When In4P3Bi (#121) is calculated with HSE06, the formation enthalpy is -0.21 eV/atom.